Computed values

PBEsol gives BGaP2(11-20) [#156] (d_slab = 7.0 Å) a surface formation energy of 0.55 J/m^2.

PBEsol gives a Cd_Bi center in Al2BiPd9 [#123] (on 1 of 4 sublattice sites) a density of states N(E) averaged over approximately EF ± 0.4 eV of 0.615 states/eV per atom.

PBEsol predicts that AuBaCu [#187] (remark: doubtful) has a density of states N(E) averaged over approximately EF ± 0.4 eV of 0.409 states/eV per atom.

PBEsol gives HfY2Zn12Zr [#187] a density of states N(E) averaged over approximately EF ± 0.4 eV of 0.428 states/eV per atom and a mixing enthalpy with respect to P-6m2 YZrZn6 and P-6m2 YHfZn6 of -0.007 meV/atom.

HSE06 gives Al6CoGa2(100) [#71] (d_slab = 8.2 Å) a workfunction of 4.45 eV.

WC predicts that P2Zn(100) [#33] (d_slab = 13.8 Å) has a CBM depth below vacuum of 3.52 eV.

MACE-MPA-0 (machine-learned potential) gives an As_O center in BaCu2O2 [#141] (on 1 of 12 sublattice sites) a ΔE_sub of 3.75 eV.

GFN1-xTB (tight binding) predicts that a neutral Vac_S center (site 4 of 7) in S7SeVW3 [#6] (supercell of 24 atoms) (remark: doubtful: it relaxed to a cell whose proportions differ from the given one's by over 8%) has a density of states N(E) averaged over approximately EF ± 0.4 eV of 0.455 states/eV per atom.